formula; space group; system; functional; remark; result
Sr2MgS3; P-3m1; (10-10) surface, 7.0 Å film; r2SCAN+D3(BJ); -; surface formation energy 1.01 J m⁻²
WRu3Si2; P4/mmm; Ge substituting for Si, 12.5% Ge; DFT-PBEsol; -; D(E) averaged from about 0.4 eV below to about 0.4 eV above E_F 0.450 states/eV per atom
Sr3AsSb; Pmmn; (100) surface, 9.5 Å film; mBEEF; -; conduction band minimum below the vacuum level 2.58 eV
AlLuPd; P31m; Ag-on-Pd substitution (6-fold site), 1/9 substitution; DFT-HSE06; -; substitution energy 1.86 eV
Ge4LaRh2Y; C2/m; neutral native Ge interstitial, 32-site supercell; HISS; -; D(E) averaged from about 0.4 eV below to about 0.4 eV above E_F 0.239 states/eV per atom
Al5Co4Pd; P4/mmm; (101) facet, film 5.5 angstroms in thickness; DFT-PBEsol; -; magnetization M 0.30 μ_B/atom
AuPtSn2Sr; P4/nmm; (100) facet, film 9.4 angstroms in thickness; PET-OMAD-S (machine-learned potential); -; surface formation energy 0.72 J m⁻²
Fe3Mn2Ni2; C2/m; -; PET-OMat-S (machine-learned potential); not the ground state; frequency of the lowest Γ-point optical mode (negative values denote imaginary frequencies) 118.6 1/cm
HfMoZr; I4mm; (100) facet, film 6.7 angstroms in thickness; DFT-r2SCAN; -; D(E) averaged from about 0.2 eV below to about 0.2 eV above E_F 1.368 states/eV per atom
Hf6N8Sc; Fm-3m; -; r2SCAN+SOC; doubtful; D(E) averaged from about 0.4 eV below to about 0.4 eV above E_F 0.165 states/eV per atom
In2N7Sc2Y3; Imm2; Sn-on-In substitution (site 2 of 2), 1/4 substitution; DFT-PBEsol; -; substitution energy 0.18 eV
AlBMn; C2/m; (010) facet, film 7.3 angstroms in thickness; DFT (LDA); -; magnetization M 0.45 μ_B/atom
Pd13Pt3; Amm2; neutral Pd monovacancy (site 1 of 7), 32-site supercell; DFT-HSE06; -; D(E) averaged from about 0.4 eV below to about 0.4 eV above E_F 1.168 states/eV per atom
BCo6Ti2; Fm-3m; (111) facet, film 12.5 angstroms in thickness; DFT-r2SCAN; doubtful; "mean distance to the closest neighbouring atom 2.055 Å; vertical distance between the film's topmost and bottommost nuclei 10.63 Å; minimum atomic pair distance r_min 1.909 Å"
cubic perovskite barium ruthenium trioxide; Pm-3m; -; DFT (LDA); -; calculated VBM–CBM gap 0.00 eV
InAlSe2; R3m; (11-20) surface, 9.3 Å film; DFT-HSE06; -; conduction band minimum below the vacuum level 3.99 eV
Hf4N5Ti; I4/m; (001) facet, film 8.9 angstroms in thickness; vdW-DF3-opt2; -; calculated VBM–CBM gap 0.00 eV
C3Hf5N3Zr; Amm2; S-on-N substitution (next to 5 Hf and 1 Zr), doped with 8.33% sulfur; rMS-RPBEl; -; D(E) averaged from about 0.4 eV below to about 0.4 eV above E_F 0.217 states/eV per atom
Mg2Pt9Zr; P4/mmm; -; WC; -; D(E) averaged from about 0.4 eV below to about 0.4 eV above E_F 0.694 states/eV per atom
NiPdGe2; Pmn21; -; SG4; doubtful: it includes the strain energy of another functional's geometry; ΔH_mix relative to NiGe (Pnma) and PdGe (Pnma) 39.72 meV atom⁻¹
C3NbTa2W; R3m; (11-20) facet, film 7.7 angstroms in thickness; HISS; -; D(E) averaged from about 0.2 eV below to about 0.2 eV above E_F 0.408 states/eV per atom
Al3Cu2Hf3Rh; P31m; Ag-on-Rh substitution, 1/6 substitution; mBEEF; -; D(E) averaged from about 0.4 eV below to about 0.4 eV above E_F 0.581 states/eV per atom
Fe4GaTi3; P4/mmm; (110) facet, film 10.3 angstroms in thickness; DFT-r2SCAN; doubtful; "D(E) averaged from about 0.2 eV below to about 0.2 eV above E_F 0.707 states/eV per atom; near-E_F spin polarization -39.97 %; maximum spin magnetic moment on a single atom 2.215 Bohr magnetons"
L21 Cu2InMn; -; Re-on-Mn substitution, 1/8 substitution; r2SCAN+rVV10; -; "D(E) averaged from about 0.4 eV below to about 0.4 eV above E_F 0.305 states/eV per atom; near-E_F spin polarization -21.79 %; maximum spin magnetic moment on a single atom 4.091 Bohr magnetons"
Ti4Zr2C5; R-3m; neutral Ti vacancy (site 1 of 2), 33-atom cell; r2SCAN+SOC; -; D(E) averaged from about 0.4 eV below to about 0.4 eV above E_F 0.418 states/eV per atom
Al5As2P2Sb; Cm; -; PET-OMAD-S (machine-learned potential); -; bulk modulus K 69 GPa
CdHgTe3Zn; P3m1; (11-20) facet, film 4.5 angstroms in thickness; DFT-r2SCAN; -; surface formation energy 0.18 J m⁻²
HfO8SiSn2; I-4m2; Ga-on-Si substitution, 1/4 substitution; DFT-PBEsol; -; substitution energy 5.29 eV
In2SnBr2I2; C2/m; (110) surface, 12.4 Å film; HSEsol; -; calculated E_g^dir 2.409 eV
Mg2Zn2Se3Te; Cm; (010) surface, 6.3 Å film; HISS; -; ionisation energy 6.59 eV
Ba2IrO4; I4/mmm; Te substituting for Ir, 1 in 5; optB86b-vdW; doubtful: it includes the strain energy of another functional's geometry; substitution energy -0.99 eV
IrSiTi; Pnma; -; BLYP; doubtful: the average over energy may be far from the value at the Fermi level itself, and can even change the other way; D(E) averaged from about 0.4 eV below to about 0.4 eV above E_F 0.668 states/eV per atom